Computed values

Crystal  Symmetry  System  Functional  Remark  Result
α-quartz silicon(IV) oxide  -  Ga-C pair (Ga_Si–C_O)  PBE0  C_O–Ga_Si(-3) may not be converged; C_O–Ga_Si can rearrange into a lower defect  Eb (positive = bound) for (C_O–Ga_Si)³⁻ from C_O²⁻ + Ga_Si⁻ -1.43 eV
4H-carborundum  P63mc, #186  C-S pair (C_i–S_C)  HSE06  S_C–C_i(0) has rearranged away from the named sites  Eb (positive = bound) for (S_C–C_i)⁰ from S_C⁺ + C_i⁻ 2.69 eV
monoclinic ordered Hf0.5Zr0.5O2  Pc, #7  Mg-Al pair (Mg_Hf–Al_Zr), compositionally ordered alloy  HSE06  Al_Zr–Mg_Hf can rearrange into a lower defect  Eb (positive = bound) for (Al_Zr–Mg_Hf)³⁻ from Al_Zr⁻ + Mg_Hf²⁻ -0.08 eV
beta-trisilicon tetranitride  P63/m, #176  H-O pair (H_i–O_N)  r2SCAN  the host may rearrange around O_N–H_i(0)  Eb (positive = bound) for (O_N–H_i)⁰ from O_N⁺ + H_i⁻ 2.68 eV
c-elemental silicon  -  Li-Ga pair (Li_i–Ga_Si)  HSE06  -  Eb (positive = bound) for (Ga_Si–Li_i)⁰ from Ga_Si⁻ + Li_i⁺ 0.58 eV
wurtzite gallium mononitride  P63mc, #186  O-Mn pair (O_N–Mn_Ga)  HSE06  -  Eb (positive = bound) for p-type limit, EF = Ev -0.66 eV; Eb (positive = bound) for EF = Ev + Eg/2 0.91 eV; Eb (positive = bound) for n-type limit, EF = Ec 0.91 eV; Eb (positive = bound) for neutral defects 2.51 eV
α-aluminum(III) oxide  -  vacancy-Ca pair (V_Al–Ca_Al)  HSE06  Ca_Al–v_Al(+2) can rearrange into a lower defect; the host may rearrange around Ca_Al–v_Al(+2); Ca_Al–v_Al can rearrange into a lower defect; v_Al(+2) can rearrange into a lower defect; the host may rearrange around v_Al(+2); v_Al can rearrange into a lower defect  Eb (positive = bound) for (Ca_Al–V_Al)²⁺ from Ca_Al⁰ + V_Al²⁺ 1.42 eV
monoclinic zirconium(IV) oxide  P21/c, #14  La-La pair (La_Zr–La_Zr)  PBE0  -  Eb (positive = bound) for (La_Zr–La_Zr)²⁻ from La_Zr⁻ + La_Zr⁻ -0.05 eV
monoclinic hafnium(IV) oxide  -  Lu-Ca pair (Lu_Hf–Ca_Hf)  HSE06  the host may rearrange around Ca_Hf–Lu_Hf(-1); the host may rearrange around Ca_Hf(0)  Eb (positive = bound) for (Ca_Hf–Lu_Hf)⁻ from Ca_Hf⁰ + Lu_Hf⁻ 0.43 eV
CaF2  Fm-3m  Y on Ca's site next to interstitial H  HSE06  Y_Ca–H_i(+2) is lower with its parts further apart  Eb (positive = bound) for Fermi level at the host's own trapped hole's level -0.60 eV; Eb (positive = bound) for EF = Ev + Eg/2 -0.60 eV
zinc-blende indium monophosphide  F-43m, #216  Zn-P pair (Zn_In–P_In)  r2SCAN  -  Eb (positive = bound) for (P_In–Zn_In)⁺ from P_In²⁺ + Zn_In⁻ 0.55 eV; Eb (positive = bound) for (P_In–Zn_In)⁰ from P_In⁺ + Zn_In⁻ 0.33 eV; Eb (positive = bound) for (P_In–Zn_In)⁻ from P_In⁰ + Zn_In⁻ 0.06 eV
zinc-blende Si0.5Ge0.5  -  vacancy-B pair (V_Ge–B_Si), compositionally ordered alloy  HSE06  B_Si–v_Ge(-2) can rearrange into a lower defect; B_Si(-1) can rearrange into a lower defect; v_Ge(-3) can rearrange into a lower defect  Eb (positive = bound) for n-type limit, EF = Ec -0.67 eV
argutite (germanium(IV) oxide)  -  Si-F pair (Si_Ge–F_O)  PBE0  -  Eb (positive = bound) for (F_O–Si_Ge)⁺ from F_O⁺ + Si_Ge⁰ 0.12 eV
2H-aluminium nitride  -  Sc-Hf pair (Sc_Al–Hf_Al)  r2SCAN  -  Eb (positive = bound) for (Hf_Al–Sc_Al)⁺ from Hf_Al⁺ + Sc_Al⁰ 0.02 eV; Eb (positive = bound) for (Hf_Al–Sc_Al)⁰ from Hf_Al⁰ + Sc_Al⁰ 0.51 eV; Eb (positive = bound) for (Hf_Al–Sc_Al)⁻ from Hf_Al⁻ + Sc_Al⁰ 0.79 eV
cubic zinc monoselenide  -  Cl-Cl pair (Cl_Se–Cl_Se)  HSE06  the host may rearrange around Cl_Se–Cl_Se(0)  Eb (positive = bound) for (Cl_Se–Cl_Se)⁰ from Cl_Se⁺ + Cl_Se⁺ + 2 e⁻ 0.38 eV
monoclinic indium gallium zinc oxide  P2/m, #10  Li-Li pair (Li_Zn–Li_Zn), compositionally ordered alloy  PBE0  -  Eb (positive = bound) for (Li_Zn–Li_Zn)⁻ from Li_Zn⁻ + Li_Zn⁰ 0.24 eV; Eb (positive = bound) for (Li_Zn–Li_Zn)²⁻ from Li_Zn⁻ + Li_Zn⁻ -0.40 eV